- InSb2Te4 [R-3m]: r2SCAN unscreened plasma energy ħω_pl 2.5 eV, root-mean-square Fermi velocity 0.44 ×10⁶ m/s, ω_log 5.8 meV, Allen–Dynes root-mean-square phonon frequency ω2 7.2 meV, λ⟨(ħω)²⟩ 68 meV², phonon energy at 50% of the integrated e-ph coupling strength λ 6.3 meV